rhombohedral In₃Al₂NAs₄ (space group R3m) | PBEsol | elastic stiffness constant C33 133.2 GPa | elastic stiffness constant C44 26.82 GPa | Poisson's ratio ν_H in the Hill approximation 0.317 | theoretical Vickers hardness (H_v, empirical model) 4.316 GPa | longitudinal sound velocity v_l (polycrystalline) 4.586 km s⁻¹ | aggregate shear-wave velocity V_S 2.372 km s⁻¹